formula, symmetry, system, functional, remark, result
Si₃₀C₁₀O₅₅H₃₀ model of organosilicate glass (SiCOH) with a methyl-to-silicon ratio of 1:3, -, "reaction Si-O + H2O → Si-OH + H-O of one molecule with one Si-O bond, lowest value found among bonds of this type", rev-vdW-DF2 on r²SCAN+rVV10 geometries, "barely checked against measurements; the glass is a bond-switching model; probably about 0.2 eV too low, to judge by coupled cluster on molecules", energy of the transition state with respect to the separated reactants (free molecule and glass) 0.56 eV
surface reaction Al(CH₃)₂Cl(ads) + RuF₅(ads) → Al(CH₃)₂ClF(ads) + RuF₄(ads) on Al-terminated RuAl(100), -, -, rev-vdW-DF2, -, "Ru-F separation at the saddle point for the dissociating bond 2.79 Å; r(Al···F) of the newly forming bond in the transition structure 3.81 Å; absolute value of the transition-state imaginary frequency, frozen slab 186 cm⁻¹; Bader charge on the adsorbate in the transition state (net) -3.70 e; change in forward activation energy on including zero-point energy -0.04 eV"
gas-phase reaction Ru(C6H6)(cod) → Ru(C6H6) + cod, -, "cod: 1,5-cyclooctadiene", a collision-limit estimate on ωB97M-V//PBE0-D3(BJ), "not checked against measurements; unsure, as CCSD(T) disagrees", upper bound on log10(k∞/s⁻¹) at 200 °C -16.6; upper bound on log10(k∞/s⁻¹) at 300 °C -10.1; upper bound on log10(k∞/s⁻¹) at 400 °C -5.5
single Cu adatom on W(110) with both in-plane lattice constants reduced by 1.5%, -, -, transition-state theory on PBEsol with r²SCAN+rVV10's prefactor, not checked against measurements, hopping rate per path in the easiest direction at 25 °C 4.2e+06 s⁻¹; hopping rate per path in the easiest direction at 100 °C 5e+07 s⁻¹; hopping rate per path in the easiest direction at 250 °C 8.4e+08 s⁻¹; hopping rate per path in the easiest direction at 400 °C 4e+09 s⁻¹
Ta on Mo's site beside an adatom of H in free-standing monolayer 2H-MoS2, -, -, r²SCAN+rVV10, the same atoms are lower as another defect; not checked against measurements, "formation energy when neutral (from bcc Ta, H2 gas and bcc Mo) -0.23 eV"
a-InGaZnO₄ at a low density of 4.75 g/cm³, -, "In atom (bonded to 5 O; 3.96 Å from the defect) at interstitial H (charge -1; as H on metal; nearest metals Ga at 1.5 Å, Ga at 3.2 Å and In at 4.0 Å)", LAK on r²SCAN geometries, "such values missed their lab check, which had only other elements; a learned potential made the glass; usually not the lowest form at this charge", C_Q (e²qQ/h) of ¹¹⁵In -197 MHz
gaseous SiCl2(NH2)⁺, -, "singlet, cation of: amidodichlorosilicon", ωB97X-D3(BJ), -, Si(center)–Cl(ligand) distance 1.950 Å; distance between the silicon and nitrogen atoms 1.633 Å; Cl–Si–Cl angle 121 degrees; Cl–Si–N angle 120 degrees
gaseous Ru(C6H6)(cod), -, "name: (benzene)(1,5-cyclooctadiene)ruthenium", PBE0-D3(BJ)//ωB97X-D3(BJ), not checked against measurements, ionization energy without geometry relaxation 6.67 eV; ionization energy (adiabatic) 6.11 eV
Si adatom on the Rh/Si-terminated (010) surface of MnP-type RhSi, -, ideal bulk termination, DFT-r2SCAN, not checked against measurements, "Vineyard hopping prefactor ν across [100] 4.1 THz; size of the imaginary frequency along the reaction coordinate at the transition state, jump across [100] 3.7 THz"
Ru, P6₃/mmc, "free-standing 3.05 nm thick (10-10) film, 26 atomic planes, top and bottom Ru-terminated and truncated 0.78 Å above the next plane, [0001] transport at 300 K", RPBE on rescaled r²SCAN geometries, not checked against measurements; functionals differ widely on its moments, "ballistic conductance per unit width G/W 46.1 G₀/nm; ballistic conductance per unit cross-sectional area 1.16 ×10¹⁵ S/m²; ratio of ballistic conductance per cross-sectional area to that of the bulk 0.703; bulk-normalized conductivity (CRTA, same τ as bulk) 0.503; majority-spin fraction of the ballistic conductance 51 %"
a free-standing (011) film of 5 cation layers cut from monoclinic (P21/c) HfO2, -, bare, one-shot HSE06 on r²SCAN+rVV10 orbitals and geometries, not checked against measurements; the k-mesh can miss a band edge, E_vac − E_VBM at the surface with the higher E_vac 7.34 eV; ionization energy (IE) on the side with the lower vacuum energy 6.76 eV; χ (face with higher E_vac) 2.18 eV; electron affinity χ at the face with the lower vacuum level 1.59 eV; theoretical energy band gap (counting any surface states) 5.16 eV
gas-phase reaction SbEt3 → SbHEt2 + C2H4, -, -, r²SCAN-D4//PBE0-D3(BJ), not checked against measurements, ΔH_rxn at 298 K 112.3 kJ/mol
polar orthorhombic (Pca21) ZrO2 with Lu on 6.25% of the cation sites and compensating vacancies on 1.56% of the O sites, -, "stress-free, one quasi-random Zr30Lu2O63 cell, uniform polarization reversal with the polar and spacer layers swapping roles", DFT-PBEsol, not checked against measurements, "transition-state energy for polarization switching, relative to the initial polar state 33.9 meV per formula unit; energy of the switched state referenced to the as-built state, dopants staying on the same sites 14.4 meV per formula unit; Psp (half the switching charge along c) 49.1 μC cm⁻²"
nickel silicide (NiSi₂), Fm3̄m, "antisite disorder, chemical long-range order 0.50 on a scale from 0 for random to 1 for ordered", r²SCAN on PBEsol geometries, "a cell changed shape, which a film might not allow; not fully relaxed", approximate relative contribution of nickel to the PDOS at EF 67 %; approximate relative contribution of silicon to the PDOS at EF 33 %
step SiH₄* + Br* → SiH₃* + HBr* on TaSi₂(101̄2) with Si termination, -, -, harmonic transition-state theory on optB88-vdW//rev-vdW-DF2, "the same calculation in rev-vdW-DF2 missed its lab check on barriers; only an estimate, as no saddle converged", "log10 of the forward rate coefficient in s⁻¹ per surface site at 200 °C, for unit coverages of the reactants -2.1; log10 of the forward rate coefficient in s⁻¹ per surface site at 300 °C, for unit coverages of the reactants 0.7; log10 of the forward rate coefficient in s⁻¹ per surface site at 400 °C, for unit coverages of the reactants 2.7; log10 of the reverse rate constant in s⁻¹ at 300 °C, per site at unit coverages 7.9"
a-Al₂O₃ slab with 7.2 surface OH per nm², -, "reaction O-H* + IMe → O* and (IMe·H)* (IMe = 1,3-dimethylimidazol-2-ylidene), 1.11 nm² supercell", r²SCAN+rVV10, one patch of a glass that a learned potential made; the slab has a lower form, "length of the H-C bond created by the reaction, measured in the product 1.09 Å"
magnesium-doped wurtzite BeO (41.7% of cation sites), -, "unstressed single-domain crystal, disorder represented by a single Be₂₈Mg₂₀O₄₈ quasirandom cell", DFT (LDA), "not checked against measurements; uncertain, as one strain is very soft", piezoelectric charge constant d33 17.1 pm/V; piezoelectric charge constant d31 -7.1 pm/V; piezoelectric charge constant d15 -3.2 pm/V
diffusion of the interstitial H along the Σ5 (310)[001] symmetric tilt grain boundary in CsCl-type NiAl, -, -, RPBE, not checked against measurements, "migration energy along [001] 0.23 eV; migration energy along [13̄0] 0.94 eV; lowest-direction migration energy relative to bulk -0.26 eV; migration barrier in the easiest direction minus the bulk's, plus the segregation energy -0.96 eV"
clean Cu(111) compared with amorphous SiO₂ with an OH density of 4.1 nm⁻², -, "initial uptake of TaCl5 with no inhibitor, 10 Pa precursor partial pressure", transition-state theory on optB88-vdW//r²SCAN+rVV10 (no better than guessing on published processes), "r2SCAN+rVV10 missed its lab check on sticking probabilities; first steps on ideal surfaces, not a film's selectivity; one patch of a glass that a learned potential made; the limits are for a further step that takes 1 s or no time; the slab has a lower form; this approach missed its lab check on selectivity", "lower bound on log10(r_uptake on Cu(111) / r_uptake on SiO₂) at 250 °C -4.8; lower bound on log10(r_uptake on Cu(111) / r_uptake on SiO₂) at 400 °C -7.4; lower bound on log10(r_uptake on Cu(111) / r_uptake on SiO₂) at 550 °C -8.9; upper limit of the common logarithm of the uptake rate on Cu(111) divided by that on SiO₂, 250 °C 0.0; upper limit of the common logarithm of the uptake rate on Cu(111) divided by that on SiO₂, 400 °C 0.0; upper limit of the common logarithm of the uptake rate on Cu(111) divided by that on SiO₂, 550 °C -0.1"
clean Mo(110), -, "C atom (in C8H10O2Ru; bonded to O and Ru, and to 3 Mo of the surface; one of 2 alike) of reacted tricarbonyl(2,3-dimethylbutadiene)ruthenium (split into C8H10O2Ru (on Mo) and CO (on Mo)), areal coverage of 0.89 per square nanometer", r²SCAN on r²SCAN+rVV10 geometries, other products may be lower, ground-state q_Bader(C) -0.09 e; q_Bader(C) with the core hole (hole charge included) -0.64 e; gain in QTAIM electron population of the adsorbate due to the core hole (exaggerates the charge transfer) 1.05
Si, Fd-3m, "coherent twin boundary on (111), under 2% tensile biaxial strain in the plane, repeated every 34 Å", HSE06 on r²SCAN geometries, not checked against measurements, theoretical bandgap of the fault-free crystal 1.021 eV
gaseous dmap, -, name: 1-dimethylamino-2-propoxyl radical, r²SCAN-D4//ωB97X-D3(BJ), not checked against measurements, ionization energy without geometry relaxation 7.87 eV; adiabatic IP (cation undergoes rearrangement) 5.15 eV; vertical EA 1.29 eV; first VDE of the corresponding monoanion 1.93 eV
"HfO₂:Al (Pca2₁, 6.25% cation-site substitution, 1.56% of O sites vacant for charge balance)", -, "(111) thin film, 0% epitaxial strain, one Hf₃₀Al₂O₆₃ SQS supercell, lowest unconstrained path found for ferroelectric switching of 32 f.u.", r²SCAN+rVV10, not checked against measurements, "transition-state energy for polarization switching, relative to the initial polar state 44.3 meV per formula unit"
a-SiO₂ slab with 4.1 surface OH per nm², -, "(cyclopentadienyl)trimethoxohafnium adsorbed on a full inhibitor layer of (dimethylamino)trimethylsilane (bound by SiMe3(NMe2) + H* → SiC3H9* + C2H7N; 2.8 per nm²), surface cell area 1.45 nm², p = 10 Pa", transition-state theory on ωB97M-V//r²SCAN+rVV10, not checked against measurements; one patch of a glass that a learned potential made; the slab has a lower form; with estimated vibrations, "log10 θeq of the intact molecule at 250 °C, neglecting reactions -7.2"
1T-HfS₂, -, O at an interstitial site (Oᵢ), DD-RSH-CAM, a lower state may be missing; this method missed its lab check, (0/2-) CTL above the VBM 1.57 eV; (0/2-) CTL below the CBM 0.47 eV
HfF₄(100) with a single extra HfF₄ formula unit, -, "ligand transfer F* + TiCl4 → Cl* + TiFCl3, which hands Cl to the added Hf atom (originally bonded to 6 F), 1.52 nm² surface cell", transition-state theory on RPBE//r²SCAN+rVV10, r2SCAN+rVV10 missed its lab check on barriers; a higher saddle may lie on the way; the products lie above the transition state, "log10(rate/s⁻¹) per free site, from the gas at 1 Torr and 350 °C -5.4"
HfO₂:Mn (6.25 cat%) in the monoclinic P21/c phase with compensating V_O on 3.12% of sites, -, "0 GPa, Hf₃₀Mn₂O₆₂ quasirandom supercell, single configuration", DFT (LDA), not checked against measurements, orientationally averaged ε∞ 5.03
vanadium chloride (VCl₄), P2₁/c, -, optB88-vdW//rev-vdW-DF2, open d shells are described poorly without a U; only collinear orders in a small cell were searched, net magnetic moment per f.u. 1 Bohr magnetons; largest atomic magnetic moment 0.95 Bohr magnetons
"layered hexagonal phase of GaN containing calcium at 25% and zirconium at 25% of the cation sites, constrained to stay flat", -, "0 GPa, Ga₂₄Ca₁₂Zr₁₂N₄₈ quasirandom supercell, single configuration", r²SCAN+rVV10, not checked against measurements, relative energy with respect to the wurtzite phase 125.9 meV per formula unit
"attack of aqueous NH₃ that severs the Zn–O bond of Zn(OH)(H₂O)₂–OZn(OH)(H₂O)₂ (a molecular model of indium, gallium, zinc or tin oxides such as IGZO or ITO)", -, "plus 3 explicit H2O, etchant conc. 1 M, route beginning with attachment of the incoming group to the metal", r²SCAN-D4/SMD//B3LYP-D4, "this method missed its lab check; the metal has fewer neighbors than in many solids, so may react far more easily than its film; the metal may hold too few waters; ωB97M-V's barriers on metals are below measured ones; forms with a further bridge, which can be much lower, were left out", activation free energy at 25 °C (largest rise from the reactants or any earlier minimum) 35.7 kJ/mol; log10 of the per-bond transition state theory rate in s⁻¹ at 25 °C in 1 M etchant 6.5
Mo(cyclo[CCHCHCHCHCH]) adsorbed on Si-terminated tetragonal MoSi2(112) precovered with 9.7 Si per nm², -, 1.24 nm² cell, optB88-vdW//rev-vdW-DF2, the same calculation in rev-vdW-DF2 missed its lab check on clean surfaces; the surface itself rearranges; the layer rearranges into a lower form than its reference, "formation energy relative to Mo(s), CH₄(g) and H₂(g) 5.49 eV"
gas-phase dissociative electron attachment e⁻ + GeMe2F → GeMe2⁻ + F, -, -, ωB97M-V//ωB97X-D3(BJ), not checked against measurements, thermodynamic energy threshold E_thr at 0 K 3.84 eV